Simulation summary

| compound | symmetry | system | functional | remark | result |
|---|---|---|---|---|---|
| monoclinic hafnium dioxide | P21/c | complex of O-site C and Hf-site Sn (C_{O}–Sn_{Hf}), ground-state configuration in each charge state | DD-r2SCAN | not checked against measurements | relaxation volume (charge -2, Fermi level at the valence band top) 12.6 Å³; relaxation volume (charge -2, Fermi level at the conduction band bottom) 10.1 Å³; slope of the formation energy with tensile biaxial strain in the (001) plane (charge -2, Fermi level at the valence band top) -132 meV/%; slope of the formation energy with tensile strain under uniaxial stress along [100] (charge -2, Fermi level at the valence band top) -166 meV/% |
| In-Zn-O in the amorphous phase (In:Zn at. ratio 5:1) | - | O atom (bonded to 3 In and 1 Zn; 3.19 Å from the defect) at an O vacancy holding two H (charge +2; as one H on metal and a hydroxyl; the missing O was bonded to 3 In; nearest metals In at 2.0 Å, In at 2.1 Å, In at 2.3 Å, Zn at 3.4 Å and In at 3.6 Å) | LAK on r2SCAN geometries | such values missed their lab check; a learned potential made the glass | quadrupole coupling C_Q of ¹⁷O -3.14 MHz |
| gaseous SiH2(NHtBu) | - | name: (tert-butylamido)dihydridosilicon | binary-encounter-Bethe (BEB) theory on G0W0 levels//ωB97X-D3(BJ) | not checked against measurements | electron-impact ionization rate coefficient (Maxwellian electrons, kT = 2 eV) 7e-16 m³/s; electron-impact ionization rate coefficient (Maxwellian electrons, kT = 3 eV) 4.6e-15 m³/s; electron-impact ionization rate coefficient (Maxwellian electrons, kT = 5 eV) 2.7e-14 m³/s; electron-impact ionization rate coefficient (Maxwellian electrons, kT = 10 eV) 1.3e-13 m³/s |
| Sn(NMe2)4 adsorbed on bare TiN(111), ending in Ti | - | coverage 1.08 per nm², reacted: split into SnC6H16N3 (on Ti), C2H6N (on Ti) and 2 × H (on Ti), 1 Sn-N and 2 C-H bonds opened | vdW-DF2 | - | shortest bond from adsorbate Sn to surface Ti 2.68 Å |
| CO adsorption on the bare tetragonal-phase SrTiO3(001) slab, TiO2 termination | - | molecular adsorption, coverage 0.83 nm⁻² | rev-vdW-DF2//r2SCAN+rVV10 | its spin isn't that in which it was relaxed; the gap nearly closes, so it's sensitive to the cell and method; the real surface's reconstruction is left out; a bond of the surface opens | adsorption energy (negative if bound) -1.01 eV |
| OH⁻-mediated Si–Ge bond scission in the SiGe model cluster Si(GeH3)(OH)2-GeH3 in water | - | associative pathway, 2 additional explicit waters, etchant concentration 1 mol/L | LC-ωPBE-D3(BJ)/SMD//B3LYP-D4 | this method missed its lab check | Gibbs energy of the reactant complex relative to the separated reactants (25 °C) -19.0 kJ/mol; Gibbs energy of the first transition state relative to the separated reactants (Si-O forms, 25 °C) 34.6 kJ/mol; Gibbs energy of the first intermediate relative to the separated reactants (adduct, 25 °C) 2.8 kJ/mol; Gibbs energy of the second intermediate relative to the separated reactants (with the bond broken and a new group on the center, 25 °C) -24.7 kJ/mol; Gibbs energy of the third transition state relative to the separated reactants (H transfer, 25 °C) -21.7 kJ/mol; Gibbs energy of the product complex relative to the separated reactants (25 °C) -111.6 kJ/mol |
| individual Cr adatom at the Ru(0001) B-step with triangular microfacets | - | - | transition-state theory on RPBE with PBEsol's prefactor | the same calculation in r2SCAN+rVV10 missed its lab check on barriers; functionals disagree on its spin | rate per path of descending the step by a hop (25 °C) 94000 s⁻¹; rate per path of descending the step by a hop (100 °C) 3.8e+06 s⁻¹; rate per path of descending the step by a hop (250 °C) 2.7e+08 s⁻¹; rate per path of descending the step by a hop (400 °C) 2.8e+09 s⁻¹ |
| the fifth transition state in the aqueous cleavage of the Si-N bond of Si(OSiH3)2(NH2)-NHSiH3 (a cluster model of silicon oxynitride) by F⁻ with NH4⁺ | - | 3 further explicit waters, etchant at 1 mol/L, its parts already together, associative path; at this point: H transfer | ωB97M-V/SMD//B3LYP-D4 | - | Si-N Wiberg bond order (bond to the leaving group) 0.53; intrinsic atomic orbital charge on the central Si 1.80 e; intrinsic atomic orbital charge on the leaving N -1.06 e |
| inward migration of nitrogen at the Si/Ti-terminated (210) surface of TiSi | - | axes b < c < a, the most weakly bound atom of an adsorbed layer of 10.3 N atoms/nm² (10 per cell), with the others left on the surface, from its most stable site on the surface to that up to 2.15 Å deep | RPBE on rescaled rev-vdW-DF2 geometries | not checked against measurements; the layer reconstructs the surface, and other reconstructions may be lower; metastable, as a structure with one of the layer's atoms under the surface lies lower; not the effective barrier, as the route passes a lower minimum that would trap the atom | energy of the saddle point relative to the starting site (without zero-point energy) 1.71 eV |
| interstitial H near the interface of SiO2 on Si0.75Ge0.25(110) strained to Si | - | 1.3 Å from interface 1 in a-SiO2, bonded to 1 O for q = +1 and to 1 Si for q = -1 | r²SCAN | one site in one model; a metastable level in HSE06; its rebonding leaves an atom further out short of a bond; the same calculation in HSE06 missed its lab check | transition level above valence band of Si0.75Ge0.25 (+1/0) 0.23 eV; transition level above valence band of Si0.75Ge0.25 (0/-1) 0.04 eV |
| AlSb (aluminum antimonide) | F-43m | Sb substituting for Al at the core of the Sb-core 30° Shockley partial, Burgers vector 1/6⟨112⟩, line along ⟨110⟩, glide plane (111), core structure: glide set, with its core atoms paired along the line, one defect per 17.5 Å of line | HSE06 on r2SCAN geometries | the same calculation in r2SCAN missed its lab check in Si | binding energy to the dislocation (positive if they attract, charge 0) 0.84 eV |
| clean Pt(111) surface | - | C atom (in C5H5Co; bonded to H, 2 C and Co; one of 5 alike) of the adsorbed product of the step Co(C5H5)(CO)* → Co(C5H5)* + CO* (earlier: CoCp(CO)2 dissociates at its bond to CO), surface coverage 0.94 nm⁻² | r2SCAN ΔSCF on r2SCAN+rVV10 geometries | its lab check passed, but had no case like this; the program warned about the relaxation's electronic state; the product may have lower forms | core-level C 1s binding energy (from the Fermi level, calibrated to one measured line) 283.94 eV |
| an N vacancy with added 2 F near the interface of Si3N4 on the polar faces of GaN | - | 1.4 Å into the amorphous Si3N4 from interface 2, the N face, (000-1), of GaN against Si3N4 | r²SCAN | one site in one model; not checked against measurements | binding energy (positive if bound) relative to 2 separate atoms of interstitial F 4.7 Å into the amorphous Si3N4 (Fermi level at the VBM of GaN) 5.76 eV; binding energy (positive if bound) relative to 2 separate atoms of interstitial F 4.7 Å into the amorphous Si3N4 (Fermi level at mid-gap of GaN) 3.28 eV; binding energy (positive if bound) relative to 2 separate atoms of interstitial F 4.7 Å into the amorphous Si3N4 (Fermi level at the CBM of GaN) 1.82 eV |
| SiBr3I* on Si-terminated HfSi(210) (cell axes b < c < a) | - | - | detailed balance with unit sticking on optB88-vdW//rev-vdW-DF2 | the same calculation in rev-vdW-DF2 missed its lab check on binding energies; an adsorbate has partly split; a pose with a barely broken bond is lower; some starts fell apart, so it may be short-lived | log10 of the desorption rate constant in s⁻¹ (200 °C) -11.8; log10 of the desorption rate constant in s⁻¹ (300 °C) -7.0; log10 of the desorption rate constant in s⁻¹ (400 °C) -3.7 |
| clean (100) surface of MgO | - | N atom (bonded to 2 C and Zr) of intact adsorbed Zr(NMe2)4, surface coverage 0.71 nm⁻² | r2SCAN ΔSCF on r2SCAN+rVV10 geometries | its lab check passed, but had no case like this | core-level N 1s binding energy (from the vacuum level of the adsorbate-free surface, calibrated to one measured line) 401.90 eV |
| bare Si0.5Ge0.5(100), with buckled dimers (p(2×2)) | - | B atom (in BCl2; bonded to 2 Cl, and to Ge of the surface) of reacted BCl3 (split into BCl2 (on Ge) and Cl (on Si)), coverage 0.82 per nm² | r2SCAN on r2SCAN+rVV10 geometries | one random arrangement of the alloy; other products may be lower; less sure, as electrons probably drifted into a level that the hole pulls down | Bader charge of B (with the core hole, counting its charge) 0.09 e; adsorbate's gain of Bader electrons with the core hole (which overstates the charge transfer) 0.92 |
| rhombohedral barium titanium oxide | R3m | interstitial P atom (P_{i}), chemical potentials referenced to the elemental phases | r2SCAN with HSE06 band edges | a lower state may be missing; not checked against measurements | formation energy with Fermi level in mid gap 1.16 eV; most stable charge with Fermi level in mid gap 3 e |
| alpha-aluminium oxide | - | complex of Al-site Hf and an Al vacancy (Hf_{Al}–V_{Al}), charge -3, spin 1/2, about C1 symmetry, nucleus: O with 3 Al at 1.81 to 1.93 Å and 1 Hf at 2.15 Å, 2.15 Å from the atom with the most spin | r2SCAN on HSE06 geometries | in a test radical the isotropic part was over 25% off the all-electron value | isotropic ¹⁷O hyperfine coupling a -2.26 MHz; axial ¹⁷O hyperfine coupling b (A∥ = a + 2b) -3.94 MHz |
| polar o-Hf0.5Zr0.5O2 with 6.25% of the cations replaced by Ba and 3.12% of the O sites left vacant as compensation | - | lattice-matched to the polar phase's (001) plane under +2% biaxial strain, own minimum-energy orientation, cation disorder from a single Hf15Zr15Ba2O62 SQS | HSE06 on r2SCAN+rVV10 geometries | not checked against measurements | calculated band gap (counting any defect levels) 5.31 eV |
| pristine Si(100) in the p(2×2) buckled-dimer reconstruction after an uptake of 5.1 Br atoms nm⁻² | - | recoil ejection of Br from the surface, topmost Br, bonded to 1 surface Si atom, initial velocity along the outward normal, 1.18 nm² supercell, T = 0 K | r²SCAN | Bader's method divides the host's own bonds unreliably | mean Bader charge of the Si bonded to it (before the kick) 0.66 e |
| a-InGaZnO4 (cooling rate 3 K/ps) | - | O atom (of a hydroxyl; neighbours Ga at 1.83 Å (which has 4 O), Zn at 1.97 Å (5 O); H at 1.002 Å; 1.0 Å from the defect) at interstitial H (charge -1; as a hydroxyl; nearest metals Ga at 2.4 Å, Zn at 2.4 Å, In at 2.5 Å, In at 2.8 Å and Ga at 3.3 Å) | r²SCAN | such values missed their lab check; a learned potential made the glass; it may ionize in a larger cell; metals trap two of the electrons, and in HSE06 such forms are almost never as stable as charge +1; includes a lasting rearrangement of the glass | quadrupole coupling C_Q of ¹⁷O 5.93 MHz; field-gradient asymmetry η 0.57 |
| first transition state in the aqueous cleavage of the Ta-N bond of TaO(OH)2-NHTaO(OH)2 (a cluster model of the oxidised surface of a nitride of Ta) by HO2⁻ (keeping its O-O bond) | - | 3 further explicit waters, etchant at 1 mol/L, a path on which the metal first binds the new group; at this point: Ta-O forms | ωB97M-V/SMD//B3LYP-D4 | - | Ta-N Wiberg bond order (bond to the leaving group) 0.51; intrinsic atomic orbital charge on the central Ta 1.93 e; intrinsic atomic orbital charge on the leaving N -0.97 e; Ta-O Wiberg bond order (forming bond) 0.03 |
| CoCl2 (10-14) with one CoCl2 unit added | - | reaction Co* + DME(g) → Co(DME)* (DME = 1,2-dimethoxyethane) at the added Co atom (originally bonded to 4 Cl), 1.49 nm² supercell | rev-vdW-DF2//r2SCAN+rVV10 | not checked against measurements | reaction energy of the ligand's uptake -1.51 eV |
| aqueous [WO2F3(OH)]²⁻/[WOF3(OH)2]²⁻ redox pair with addition of one H⁺ | - | - | ωB97M-V/C-PCM//B3LYP-D4 with no outer waters | the same calculation in ωB97M-V/SMD missed its lab check | standard reduction potential vs SHE -0.50 V |
| monoclinic ZrO2 | P21/c | Ir on Zr's site, net spin 1 μB at charge 0 and 0 μB at charge -1 | r²SCAN | such values missed their lab check | emission width at 0 K (electron capture at charge 0) 0.48 eV |
| amorphous indium gallium zinc oxide with an atomic ratio of In:Ga:Zn = 1:3:6 | - | O atom (bonded to 2 Ga and 1 Zn; 3.84 Å from the defect) at interstitial H (charge -1; as H on metal; nearest metals Zn at 1.6 Å, Zn at 1.7 Å, Zn at 2.9 Å, Zn at 3.1 Å and Zn at 3.2 Å) | r²SCAN | such values missed their lab check; a learned potential made the glass; usually not the lowest form at this charge; includes a lasting rearrangement of the glass | quadrupole coupling C_Q of ¹⁷O 4.54 MHz; field-gradient asymmetry η 0.46 |
| Zr diffusion along the coincidence interface of Rh(111) with Ti-terminated TiN(111) | - | matched at 16:13 surface cells, rotated by 13.9°, TiN strained by -0.4% and -0.4% | r²SCAN | this method missed its lab check; an idealized interface | energy of the substitutional Zr above the most stable state of Zr there 0.00 eV |
| a single Co adatom on Cu(111) with a quarter monolayer of O | - | - | r2SCAN+rVV10 | not checked against measurements; the adatom is metastable, as it's lower once it enters or rearranges the surface; a lower route may have been missed; the added element's arrangement is assumed | hopping diffusion barrier in the easiest direction 0.793 eV |
| (0001) surface of β-Si3N4 terminated by NH2 (6.0 nm⁻²) and NH (6.0 nm⁻²) | - | etch step (*N)2(*NH)HfF + HF(g) + H2O(g) → (*N)2HfF2···*NH2 + H2O(g) (HF adding across the Hf-N back bond (to *NH), with H2O as the proton's relay; Hf in place of the reacting Si atom; the site also has a dative bond to *NH), cell area 1.50 nm² | transition-state theory on HSE06-D3(BJ)//r2SCAN+rVV10 with a ωB97M-V cluster correction | r2SCAN+rVV10 missed its lab check on barriers | log10 of the rate constant of crossing the barrier in s⁻¹ (from the adsorbed state, 25 °C) 1.2; log10 of the rate constant of crossing the barrier in s⁻¹ (from the adsorbed state, 250 °C) 6.4; log10 of the rate constant of crossing the barrier in s⁻¹ (from the adsorbed state, 600 °C) 9.1 |
| the gas-phase ion-pair formation e⁻ + La(OAc)3 → La(OAc)2⁺ + OAc⁻ + e⁻ | - | - | ωB97M-V//ωB97X-D3(BJ) | not checked against measurements | thermochemical threshold energy at 0 K 7.69 eV |
| TaB2 (tantalum diboride) | P6/mmm | O bound to the B vacancy, O adjacent to 1 B, including the cost of creating the vacancy, H2O as O source with H2 as by-product, elemental reservoir for the removed B | PBEsol on rescaled r2SCAN geometries | not checked against measurements; the real crystal is probably full of vacancies, unlike this ideal one | solution energy (without zero-point energy) 3.25 eV; solution energy (with zero-point energy from r2SCAN) 3.06 eV |
| Ta(CH3)Cl2* + NH3* formation from Ta(CH3)(NH3)Cl2* on the (10-11) plane of ε-TaN with a terminating N layer | - | - | harmonic transition-state theory on rev-vdW-DF2 | this method missed its lab check on barriers; no saddle was found on the path | log10 of the forward rate constant in s⁻¹ (200 °C) 7.8; log10 of the forward rate constant in s⁻¹ (300 °C) 8.9; log10 of the forward rate constant in s⁻¹ (400 °C) 9.6; log10 of the backward rate constant in s⁻¹ (300 °C, per site at unit coverages) 3.0 |